{"formula": "FeYSr3O6", "sg": "R-3c", "xc": "r2SCAN+U", "square root of the per-axis mean-square displacement (MSD) of Sr at 0 K [Å]": 0.039, "square root of the per-axis mean-square displacement (MSD) of Y at 0 K [Å]": 0.034, "square root of the per-axis mean-square displacement (MSD) of Fe at 0 K [Å]": 0.039, "square root of the per-axis mean-square displacement (MSD) of O at 0 K [Å]": 0.059}
{"formula": "CaMg14NiO16", "sg": "Pmmm", "xc": "r2SCAN+U", "square root of the per-axis mean-square displacement (MSD) of Ca at 0 K [Å]": 0.039, "square root of the per-axis mean-square displacement (MSD) of Mg at 0 K [Å]": 0.048, "square root of the per-axis mean-square displacement (MSD) of Ni at 0 K [Å]": 0.037, "square root of the per-axis mean-square displacement (MSD) of O at 0 K [Å]": 0.052}
{"formula": "NaClO3", "sg": "P213", "xc": "r2SCAN", "square root of the per-axis mean-square displacement (MSD) of Na at 0 K [Å]": 0.071, "square root of the per-axis mean-square displacement (MSD) of Cl at 0 K [Å]": 0.051, "square root of the per-axis mean-square displacement (MSD) of O at 0 K [Å]": 0.074}
{"formula": "TaGaBa4O8", "sg": "Cmmm", "xc": "r2SCAN", "square root of the per-axis mean-square displacement (MSD) of Ba at 0 K [Å]": 0.035, "square root of the per-axis mean-square displacement (MSD) of Ga at 0 K [Å]": 0.038, "square root of the per-axis mean-square displacement (MSD) of Ta at 0 K [Å]": 0.027, "square root of the per-axis mean-square displacement (MSD) of O at 0 K [Å]": 0.059}
{"formula": "WInSr2O6", "sg": "P21/c", "xc": "r2SCAN+U", "square root of the per-axis mean-square displacement (MSD) of Sr at 0 K [Å]": 0.041, "square root of the per-axis mean-square displacement (MSD) of In at 0 K [Å]": 0.031, "square root of the per-axis mean-square displacement (MSD) of W at 0 K [Å]": 0.026, "square root of the per-axis mean-square displacement (MSD) of O at 0 K [Å]": 0.059}
{"formula": "CuGeS3", "sg": "P21/m", "xc": "r2SCAN+rVV10", "square root of the per-axis mean-square displacement (MSD) of Cu at 0 K [Å]": 0.051, "square root of the per-axis mean-square displacement (MSD) of Ge at 0 K [Å]": 0.043, "square root of the per-axis mean-square displacement (MSD) of S at 0 K [Å]": 0.056}
{"formula": "Al4CaTe7", "sg": "Pmn21", "xc": "r2SCAN+rVV10", "square root of the per-axis mean-square displacement (MSD) of Ca at 0 K [Å]": 0.064, "square root of the per-axis mean-square displacement (MSD) of Al at 0 K [Å]": 0.055, "square root of the per-axis mean-square displacement (MSD) of Te at 0 K [Å]": 0.043}
{"formula": "FeLa2LiO6", "sg": "R-3", "xc": "r2SCAN+U", "square root of the per-axis mean-square displacement (MSD) of Li at 0 K [Å]": 0.080, "square root of the per-axis mean-square displacement (MSD) of La at 0 K [Å]": 0.034, "square root of the per-axis mean-square displacement (MSD) of Fe at 0 K [Å]": 0.034, "square root of the per-axis mean-square displacement (MSD) of O at 0 K [Å]": 0.060}
{"formula": "Hf5ScN6", "sg": "C2/m", "xc": "r2SCAN", "square root of the per-axis mean-square displacement (MSD) of Sc at 0 K [Å]": 0.039, "square root of the per-axis mean-square displacement (MSD) of Hf at 0 K [Å]": 0.027, "square root of the per-axis mean-square displacement (MSD) of N at 0 K [Å]": 0.050}
{"formula": "In6AsO12", "sg": "R-3", "xc": "r2SCAN", "square root of the per-axis mean-square displacement (MSD) of In at 0 K [Å]": 0.036, "square root of the per-axis mean-square displacement (MSD) of As at 0 K [Å]": 0.035, "square root of the per-axis mean-square displacement (MSD) of O at 0 K [Å]": 0.056}
{"formula": "Rb2BiMoO4(PO4)", "sg": "Ibca", "xc": "r2SCAN", "square root of the per-axis mean-square displacement (MSD) of Rb at 0 K [Å]": 0.054, "square root of the per-axis mean-square displacement (MSD) of Bi at 0 K [Å]": 0.033, "square root of the per-axis mean-square displacement (MSD) of Mo at 0 K [Å]": 0.041, "square root of the per-axis mean-square displacement (MSD) of P at 0 K [Å]": 0.043, "square root of the per-axis mean-square displacement (MSD) of O at 0 K [Å]": 0.068}
{"formula": "Zr2Y2N3", "sg": "C2/m", "xc": "r2SCAN", "square root of the per-axis mean-square displacement (MSD) of Y at 0 K [Å]": 0.034, "square root of the per-axis mean-square displacement (MSD) of Zr at 0 K [Å]": 0.033, "square root of the per-axis mean-square displacement (MSD) of N at 0 K [Å]": 0.054}
{"formula": "ordered BaSe0.5S0.5", "sg": "R-3m", "xc": "r2SCAN+rVV10", "square root of the per-axis mean-square displacement (MSD) of Ba at 0 K [Å]": 0.040, "square root of the per-axis mean-square displacement (MSD) of Se at 0 K [Å]": 0.046, "square root of the per-axis mean-square displacement (MSD) of S at 0 K [Å]": 0.057}
{"formula": "Na2CdCl4", "sg": "Pbam", "xc": "r2SCAN", "square root of the per-axis mean-square displacement (MSD) of Na at 0 K [Å]": 0.080, "square root of the per-axis mean-square displacement (MSD) of Cd at 0 K [Å]": 0.046, "square root of the per-axis mean-square displacement (MSD) of Cl at 0 K [Å]": 0.062}
{"formula": "Al5CuTe8", "sg": "C2", "xc": "r2SCAN+rVV10", "square root of the per-axis mean-square displacement (MSD) of Cu at 0 K [Å]": 0.053, "square root of the per-axis mean-square displacement (MSD) of Al at 0 K [Å]": 0.055, "square root of the per-axis mean-square displacement (MSD) of Te at 0 K [Å]": 0.041}
{"formula": "Ge(SeO3)2", "sg": "P21/c", "xc": "r2SCAN", "square root of the per-axis mean-square displacement (MSD) of Ge at 0 K [Å]": 0.036, "square root of the per-axis mean-square displacement (MSD) of Se at 0 K [Å]": 0.038, "square root of the per-axis mean-square displacement (MSD) of O at 0 K [Å]": 0.058}
{"formula": "filled skutterudite LaRu4As12", "sg": "Im-3", "xc": "r2SCAN", "square root of the per-axis mean-square displacement (MSD) of La at 0 K [Å]": 0.042, "square root of the per-axis mean-square displacement (MSD) of Ru at 0 K [Å]": 0.031, "square root of the per-axis mean-square displacement (MSD) of As at 0 K [Å]": 0.037}
{"formula": "VAlSbO6", "sg": "P42nm", "xc": "r2SCAN+U", "square root of the per-axis mean-square displacement (MSD) of Al at 0 K [Å]": 0.043, "square root of the per-axis mean-square displacement (MSD) of V at 0 K [Å]": 0.035, "square root of the per-axis mean-square displacement (MSD) of Sb at 0 K [Å]": 0.028, "square root of the per-axis mean-square displacement (MSD) of O at 0 K [Å]": 0.050}
{"formula": "Bi2PrO4Cl", "sg": "P4/mmm", "xc": "r2SCAN", "square root of the per-axis mean-square displacement (MSD) of Pr at 0 K [Å]": 0.032, "square root of the per-axis mean-square displacement (MSD) of Bi at 0 K [Å]": 0.031, "square root of the per-axis mean-square displacement (MSD) of O at 0 K [Å]": 0.057, "square root of the per-axis mean-square displacement (MSD) of Cl at 0 K [Å]": 0.068}
{"formula": "RuTmSi", "sg": "Pnma", "xc": "r2SCAN", "square root of the per-axis mean-square displacement (MSD) of Tm at 0 K [Å]": 0.032, "square root of the per-axis mean-square displacement (MSD) of Ru at 0 K [Å]": 0.034, "square root of the per-axis mean-square displacement (MSD) of Si at 0 K [Å]": 0.047}
{"formula": "Fe5SiB2", "sg": "I4/mcm", "xc": "r2SCAN", "square root of the per-axis mean-square displacement (MSD) of Fe at 0 K [Å]": 0.038, "square root of the per-axis mean-square displacement (MSD) of Si at 0 K [Å]": 0.044, "square root of the per-axis mean-square displacement (MSD) of B at 0 K [Å]": 0.057}
{"formula": "SrYCuS3", "sg": "P21/m", "xc": "r2SCAN", "square root of the per-axis mean-square displacement (MSD) of Sr at 0 K [Å]": 0.044, "square root of the per-axis mean-square displacement (MSD) of Y at 0 K [Å]": 0.039, "square root of the per-axis mean-square displacement (MSD) of Cu at 0 K [Å]": 0.052, "square root of the per-axis mean-square displacement (MSD) of S at 0 K [Å]": 0.051}
{"formula": "Fe3MnO5", "sg": "Cmcm", "xc": "r2SCAN+U", "square root of the per-axis mean-square displacement (MSD) of Mn at 0 K [Å]": 0.046, "square root of the per-axis mean-square displacement (MSD) of Fe at 0 K [Å]": 0.040, "square root of the per-axis mean-square displacement (MSD) of O at 0 K [Å]": 0.055}
{"formula": "Na3MoCl6", "sg": "P-31c", "xc": "r2SCAN+U+rVV10", "square root of the per-axis mean-square displacement (MSD) of Na at 0 K [Å]": 0.074, "square root of the per-axis mean-square displacement (MSD) of Mo at 0 K [Å]": 0.043, "square root of the per-axis mean-square displacement (MSD) of Cl at 0 K [Å]": 0.064}
{"formula": "Cr3MoSe8", "sg": "Pm", "xc": "r2SCAN+rVV10", "square root of the per-axis mean-square displacement (MSD) of Cr at 0 K [Å]": 0.041, "square root of the per-axis mean-square displacement (MSD) of Mo at 0 K [Å]": 0.034, "square root of the per-axis mean-square displacement (MSD) of Se at 0 K [Å]": 0.040}
{"formula": "Nb2Co2GaSb", "sg": "I-42d", "xc": "r2SCAN", "square root of the per-axis mean-square displacement (MSD) of Nb at 0 K [Å]": 0.032, "square root of the per-axis mean-square displacement (MSD) of Co at 0 K [Å]": 0.036, "square root of the per-axis mean-square displacement (MSD) of Ga at 0 K [Å]": 0.038, "square root of the per-axis mean-square displacement (MSD) of Sb at 0 K [Å]": 0.031}
{"formula": "BiOF", "sg": "Pnma", "xc": "r2SCAN+rVV10", "square root of the per-axis mean-square displacement (MSD) of Bi at 0 K [Å]": 0.031, "square root of the per-axis mean-square displacement (MSD) of O at 0 K [Å]": 0.057, "square root of the per-axis mean-square displacement (MSD) of F at 0 K [Å]": 0.073}
{"formula": "Li4Be3P3O12Cl sodalite", "xc": "r2SCAN", "square root of the per-axis mean-square displacement (MSD) of Li at 0 K [Å]": 0.085, "square root of the per-axis mean-square displacement (MSD) of Be at 0 K [Å]": 0.058, "square root of the per-axis mean-square displacement (MSD) of P at 0 K [Å]": 0.039, "square root of the per-axis mean-square displacement (MSD) of O at 0 K [Å]": 0.055, "square root of the per-axis mean-square displacement (MSD) of Cl at 0 K [Å]": 0.062}
{"formula": "3R-CuLaO2", "xc": "r2SCAN", "square root of the per-axis mean-square displacement (MSD) of La at 0 K [Å]": 0.036, "square root of the per-axis mean-square displacement (MSD) of Cu at 0 K [Å]": 0.050, "square root of the per-axis mean-square displacement (MSD) of O at 0 K [Å]": 0.059}
{"formula": "Nb5SrO8", "sg": "P4/m", "xc": "r2SCAN", "square root of the per-axis mean-square displacement (MSD) of Sr at 0 K [Å]": 0.052, "square root of the per-axis mean-square displacement (MSD) of Nb at 0 K [Å]": 0.031, "square root of the per-axis mean-square displacement (MSD) of O at 0 K [Å]": 0.054}
{"formula": "Mg3SeS2", "sg": "Cc", "xc": "r2SCAN", "square root of the per-axis mean-square displacement (MSD) of Mg at 0 K [Å]": 0.060, "square root of the per-axis mean-square displacement (MSD) of Se at 0 K [Å]": 0.046, "square root of the per-axis mean-square displacement (MSD) of S at 0 K [Å]": 0.054}
{"formula": "corundum-type In2O3", "sg": "R-3c", "xc": "r2SCAN", "square root of the per-axis mean-square displacement (MSD) of In at 0 K [Å]": 0.032, "square root of the per-axis mean-square displacement (MSD) of O at 0 K [Å]": 0.054}